DFT results

According to TM, In2GaAs2Sb (P3m1) (-1.6% uniaxial strain along [0001]) has a density of states within about 0.2 eV of the Fermi level of 0.058 states/eV per atom, an energy relative to the unstrained cell of 1.708 meV/atom and a uniaxial stress, positive in tension of -1.325 GPa.